Computed values

Compound; Case; Theory; Remark; Thermodynamic charge-state transition energy (+1/0) measured from the valence band top of amorphous La2O3 [eV]; Separation between the amorphous La2O3 conduction-band edge and the +1/0 trap level, EC − Et [eV]; Thermodynamic charge-state transition energy (+1/0) measured from the valence band top of amorphous SiO2 [eV]; Separation between the amorphous SiO2 conduction-band edge and the +1/0 trap level, EC − Et [eV]
V_O near the a-La2O3/a-SiO2 interface; 0.3 Å into the amorphous SiO2 from interface 1, at a site bonded to 2 La + 1 Si; HSE; "one site in one model; a metastable level; this method missed its lab check"; 2.17; 2.55; 4.22; 3.25